Calculated properties

[r2SCAN] Na2TeF6 [P312, no. 149]: volume = 14.8 A^3/atom
[HSEsol] Ti5Ru4Al [P4/mmm, no. 123], (110) surface plane, 4.3 Å slab: vacuum work function = 4.45 eV
[r2SCAN] MnSn4Te5 [I4, no. 79], (110) surface plane, 13.8 Å slab (remark: not the ground state): nearest-neighbor distance averaged over all atoms = 2.906 Å, film thickness (nucleus to nucleus) = 12.06 Å, shortest interatomic distance = 2.777 Å
[HSE06] NaO3 [Imm2, no. 44], (010) surface plane, 13.5 Å slab: calculated band gap = 0.00 eV
[PBEsol] Ir2CuO6 [P4_2/mnm, no. 136], (100) surface plane, 6.7 Å slab: vacuum work function = 6.44 eV
[MACE-MPA-0 (machine-learned potential)] CrIr3 [Pm-3m, no. 221], Nb_Cr, 1/8 substitution: substitution energy E_sub = -1.15 eV
[HSE06] Hf2Ti6C5 [Cm, no. 8], vanadium dopant on a hafnium site (4-fold site), 1/4 substitution: electronic density of states near the Fermi level (within about 0.4 eV) = 0.331 states/eV per atom
[vdW-DF2] Co2PdNi [P-6m2, no. 187], (11-20) surface plane, 5.1 Å slab: magnetic moment per atom = 1.18 μB per atom
[r2SCAN] CoAl6Si2 [P31m, no. 157], Al_Si×, 27-atom supercell, referenced to the pure elements: ΔE_f = 0.37 eV
[HSE06] Ca5Sn3H [Fmmm], Pb substituting for Ca (4-fold site), 1 in 20 (remark: doubtful: it includes the strain energy of another functional's geometry): substitution energy E_sub = 0.83 eV
[MACE-MPA-0 (machine-learned potential)] Ta2WMo3N4 [P4mm] (remark: without LO-TO splitting): highest optical phonon frequency at Γ = 490 1/cm
[r2SCAN+rVV10] Nb2CoSi2 [C2/m, no. 12], Pt_Co, 1/6 substitution: substitution energy E_sub = -0.08 eV
[PBEsol] YbAl2Ge2, (0001) film, about 14 Å thick, with Cd for the outermost Al: vacuum work function = 4.12 eV
[r2SCAN] Au2Al, film with its surfaces parallel to the (001) planes, approx. thickness 11 Å, Cu instead of the outermost Au: electronic density of states near the Fermi level (within about 0.2 eV) = 0.258 states/eV per atom
[HSE12] Rb2KCu3AsP [R3m, no. 160] (remark: doubtful: it includes the strain energy of another functional's geometry): energy of mixing ΔE_mix (reference states: Rb2KCu3As2 and Rb2KCu3P2, both in space group R-3m) = -0.002 meV per atom
[PET-MAD-S 1.6 (machine-learned potential)] CsKTaBr4I2 [I-4m2, no. 119]: ΔE_f = -1.48 eV atom⁻¹